Computed values

Calculations on a single Rh adatom at an A-type step on Rh(111) with Bi in every other edge site with PBEsol (remark: the same calculation in r2SCAN+rVV10 missed its lab check on metal adatoms; the added element's arrangement is assumed; one such structure, met by chance) yield an adsorption energy referenced to the free atom, for the incorporated or reconstructed state of -6.987 eV.
Calculations on the reaction Si(CH3)3(N(C(CH3)(NCH3))(CH3))* → Si(CH3)2(N(C(CH3)(NCH3))(CH3))* + CH3* on Cu(111) with harmonic transition-state theory on RPBE//rev-vdW-DF2 (remark: the reactant is unbound in this method, so this means little) yield a log10 of the forward rate constant in s⁻¹ at 200 °C of -12.8, a log10 of the forward rate constant in s⁻¹ at 300 °C of -8.6 and a log10 of the forward rate constant in s⁻¹ at 400 °C of -5.6.
Calculations on an O atom (bonded to 1 In, 1 Ga and 1 Zn; to 2 In, 1 Ga and 1 Zn without the defect; 3.34 Å from the defect) at interstitial H (charge -1; as a hydroxyl; nearest metals In at 2.6 Å, Zn at 2.6 Å, Ga at 2.7 Å, In at 2.7 Å and In at 2.7 Å) in amorphous InGaZnO4 with r2SCAN (remark: not checked against measurements; a learned potential made the glass; metals trap two of the electrons, and in HSE06 such forms are almost never as stable as charge +1; without the cell's charged background, about 0.2 eV higher per unit of positive charge; with the core hole its sign may differ) yield an initial-state O 1s core-level binding energy shift relative to the O average in the defect-free film of -0.14 eV and an initial-state O 1s core-level binding energy shift relative to the same atom in the defect-free structure of -0.40 eV.
With scalar-relativistic PBE0, we obtain for an isolated pair of neutral Rb and Y atoms (lowest electronic state found, spin-unrestricted) (remark: unlike r2SCAN's) a number of unpaired electrons (n<sub>α</sub> − n<sub>β</sub>) at r = 0.3 Å of 2, a number of unpaired electrons (n<sub>α</sub> − n<sub>β</sub>) at r = 1.2 Å of 2, a number of unpaired electrons (n<sub>α</sub> − n<sub>β</sub>) at r = 1.3 Å of 2, a number of unpaired electrons (n<sub>α</sub> − n<sub>β</sub>) at r = 1.4 Å of 2 and a number of unpaired electrons (n<sub>α</sub> − n<sub>β</sub>) at r = 1.5 Å of 2.
With rev-vdW-DF2, we obtain for BO_ads → B_ads + O_ads on the (10-15) surface of ruthenium (remark: not checked against measurements) a surface reaction energy ΔE, each adsorbate in its own cell of 0.47 eV.
With LDA, we obtain for polar orthorhombic (Pca21) Hf0.5Zr0.5O2 with Sc on 6.25% of the cation sites and Ta on 6.25% of the cation sites (stress-free, one quasi-random Hf14Zr14Sc2Ta2O64 cell, single domain, axis 1 the long one and 3 along the polarization as counted from fluorite) (remark: not checked against measurements) an elastic stiffness coefficient c11 (Voigt notation) of 411 GPa, an elastic stiffness coefficient c22 (Voigt notation) of 403 GPa, an elastic stiffness coefficient c33 (Voigt notation) of 386 GPa, an elastic stiffness coefficient c23 (Voigt notation) of 136 GPa, an elastic stiffness coefficient c13 (Voigt notation) of 129 GPa and an elastic stiffness coefficient c12 (Voigt notation) of 166 GPa.
Calculations on a silicon vacancy (V<sub>Si</sub>) in β-Si<sub>3</sub>N<sub>4</sub> (total spin moment of 2 μB in the 0 charge state and 1 μB in the -1 charge state) with HISS (remark: such values missed their lab check) yield a photoluminescence linewidth at 0 K for recombination of a conduction-band electron with the defect in charge state 0 of 0.69 eV.
Calculations on F on O's site in ferroelectric LiTaO3 in R3c with HSE06 (remark: a further charge may be stable; this method missed its lab check) yield a highest stable charge state of 1 e and a q<sub>min</sub> (lowest stable charge state) of 0.00 e.
With r2SCAN, we obtain for the (110) APB in FeAl in #221 (R = 1/2[1-11]) (remark: rough) a dilatation normal to the fault plane of 0.12 Å.
Calculations on the gas-phase reaction BCl(OiPr)2 → BCl(OiPr) + OiPr with ωB97M(2)//PBE0-D3(BJ) (remark: not checked against measurements) yield a DH_298 (bond dissociation enthalpy) of 570.1 kJ/mol.
With r2SCAN-D4//PBE0-D3(BJ), we obtain for the gas-phase reaction SnMe3(NHEt) → SnMe3 + NHEt (remark: not checked against measurements) a DH_298 (bond dissociation enthalpy) of 264.3 kJ/mol.
With r2SCAN+rVV10, we obtain for the 180° polarization domain wall on the (100) plane of orthorhombic Hf<sub>0.5</sub>Zr<sub>0.5</sub>O<sub>2</sub> (space group No. 29, Pca2_1) (with the tetragonal pattern kept and the polar layers in register, cations ordered in planes that alternate along c, at -3% biaxial strain across the polar axis) (remark: not checked against measurements) a change in polarization across the wall, with oxygen staying in its cation tetrahedron of 127.5 μC/cm2 and a normal expansion at the domain wall, δ<sub>⊥</sub> of -1 pm.